NaSnF3 in P63mc
functional: r²SCAN
largest coupling of a longitudinal thickness vibration: 15.2 %
largest longitudinal piezoelectric strain coefficient: 16.0 pC/N
largest longitudinal piezoelectric stress coefficient: 0.50 C/m²
largest transverse coefficient e31,f of a clamped film: 0.17 C/m²
largest longitudinal piezoelectric voltage coefficient: 326.1 mV m/N
largest harvesting figure e31,f²/ε: 0.7 GPa

K2PbO3 in Cmc21
functional: r²SCAN
largest coupling of a longitudinal thickness vibration: 3.6 %
largest longitudinal piezoelectric strain coefficient: 16.4 pC/N
largest longitudinal piezoelectric stress coefficient: 0.43 C/m²
largest transverse coefficient e31,f of a clamped film: 0.62 C/m²
largest longitudinal piezoelectric voltage coefficient: 197.5 mV m/N
largest harvesting figure e31,f²/ε: 4.2 GPa

monoclinic Li₂GeO₃ in Cc, No. 9
functional: r²SCAN
largest coupling of a longitudinal thickness vibration: 15.6 %
largest longitudinal piezoelectric strain coefficient: 16.6 pC/N
largest longitudinal piezoelectric stress coefficient: 1.37 C/m²
largest transverse coefficient e31,f of a clamped film: 0.90 C/m²
largest longitudinal piezoelectric voltage coefficient: 163.0 mV m/N
largest harvesting figure e31,f²/ε: 8.9 GPa

tetragonal Li₂SrSiS₄ in I4̄2m, No. 121
functional: r²SCAN
largest coupling of a longitudinal thickness vibration: 0.7 %
largest longitudinal piezoelectric strain coefficient: 3.5 pC/N
largest longitudinal piezoelectric stress coefficient: 0.21 C/m²
largest transverse coefficient e31,f of a clamped film: 0.45 C/m²
largest longitudinal piezoelectric voltage coefficient: 43.9 mV m/N
largest harvesting figure e31,f²/ε: 2.4 GPa

trigonal NaSbF₆ in P312, No. 149
functional: r²SCAN
largest coupling of a longitudinal thickness vibration: 0.1 %
largest longitudinal piezoelectric strain coefficient: 6.6 pC/N
largest longitudinal piezoelectric stress coefficient: 0.03 C/m²
largest transverse coefficient e31,f of a clamped film: 0.20 C/m²
largest longitudinal piezoelectric voltage coefficient: 186.6 mV m/N
largest harvesting figure e31,f²/ε: 1.2 GPa

Li3BiBr6 in P31m
functional: r²SCAN
largest coupling of a longitudinal thickness vibration: 5.8 %
largest longitudinal piezoelectric stress coefficient: 0.31 C/m²

RbCaIrH6 in F-43m
functional: r²SCAN
largest coupling of a longitudinal thickness vibration: 26.4 %
largest longitudinal piezoelectric stress coefficient: 1.35 C/m²
largest transverse coefficient e31,f of a clamped film: 2.20 C/m²
largest harvesting figure e31,f²/ε: 27.1 GPa
hydrostatic piezoelectric coefficient: 0.0 pC/N
largest coupling of a shear thickness vibration: 70.0 %

Ba4OBr3Cl3 in P63mc
functional: r2SCAN+rVV10
largest coupling of a longitudinal thickness vibration: 6.4 %
largest longitudinal piezoelectric strain coefficient: 24.2 pC/N
largest longitudinal piezoelectric stress coefficient: 0.39 C/m²
largest transverse coefficient e31,f of a clamped film: 0.41 C/m²
largest longitudinal piezoelectric voltage coefficient: 280.0 mV m/N
largest harvesting figure e31,f²/ε: 2.1 GPa

rhombohedral KIO₃
functional: r²SCAN
largest coupling of a longitudinal thickness vibration: 52.9 %
largest longitudinal piezoelectric strain coefficient: 63.3 pC/N
largest longitudinal piezoelectric stress coefficient: 1.51 C/m²
largest longitudinal piezoelectric voltage coefficient: 418.9 mV m/N
hydrostatic piezoelectric coefficient: 47.8 pC/N
largest piezoelectric shear coefficient: 59.7 pC/N

LiEr3SiS7 in P63
functional: r2SCAN+rVV10
largest coupling of a longitudinal thickness vibration: 28.2 %
largest longitudinal piezoelectric strain coefficient: 77.7 pC/N
largest longitudinal piezoelectric stress coefficient: 2.07 C/m²
largest transverse coefficient e31,f of a clamped film: 2.24 C/m²
largest longitudinal piezoelectric voltage coefficient: 235.7 mV m/N
largest harvesting figure e31,f²/ε: 22.7 GPa

orthorhombic LiSCN in Pmn2₁, No. 31
functional: r²SCAN
largest coupling of a longitudinal thickness vibration: 1.1 %
largest longitudinal piezoelectric strain coefficient: 1.3 pC/N
largest longitudinal piezoelectric stress coefficient: 0.11 C/m²
largest transverse coefficient e31,f of a clamped film: 0.25 C/m²
largest longitudinal piezoelectric voltage coefficient: 17.4 mV m/N
largest harvesting figure e31,f²/ε: 0.7 GPa

monoclinic RbHClF in Cm, No. 8
functional: r²SCAN
largest coupling of a longitudinal thickness vibration: 4.4 %
largest longitudinal piezoelectric stress coefficient: 0.21 C/m²
largest transverse coefficient e31,f of a clamped film: 0.20 C/m²
largest harvesting figure e31,f²/ε: 1.1 GPa
hydrostatic piezoelectric coefficient: 4.6 pC/N

monoclinic Li₂WO₄·H₂O in P2₁, No. 4
functional: r²SCAN
largest coupling of a longitudinal thickness vibration: 14.6 %
largest longitudinal piezoelectric strain coefficient: 15.8 pC/N
largest longitudinal piezoelectric stress coefficient: 0.58 C/m²
largest transverse coefficient e31,f of a clamped film: 0.35 C/m²
largest longitudinal piezoelectric voltage coefficient: 268.0 mV m/N
largest harvesting figure e31,f²/ε: 2.7 GPa

orthorhombic Na₂SiO₃ in Cmc2₁, No. 36
functional: r²SCAN
largest coupling of a longitudinal thickness vibration: 4.3 %
largest longitudinal piezoelectric strain coefficient: 5.7 pC/N
largest longitudinal piezoelectric stress coefficient: 0.56 C/m²
largest transverse coefficient e31,f of a clamped film: 0.36 C/m²
largest longitudinal piezoelectric voltage coefficient: 96.1 mV m/N
largest harvesting figure e31,f²/ε: 2.2 GPa

tetragonal Hf₃GeO₈ in I4̄2m, No. 121
functional: r²SCAN
largest coupling of a longitudinal thickness vibration: 8.9 %
largest longitudinal piezoelectric strain coefficient: 64.9 pC/N
largest longitudinal piezoelectric stress coefficient: 2.35 C/m²
largest transverse coefficient e31,f of a clamped film: 6.23 C/m²
largest longitudinal piezoelectric voltage coefficient: 149.0 mV m/N
largest harvesting figure e31,f²/ε: 105.2 GPa

triclinic PbB₂O₂F₄ in P1, No. 1
functional: r²SCAN
largest coupling of a longitudinal thickness vibration: 10.1 %
largest longitudinal piezoelectric strain coefficient: 25.0 pC/N
largest longitudinal piezoelectric stress coefficient: 0.65 C/m²
largest transverse coefficient e31,f of a clamped film: 0.66 C/m²
largest longitudinal piezoelectric voltage coefficient: 237.3 mV m/N
largest harvesting figure e31,f²/ε: 3.6 GPa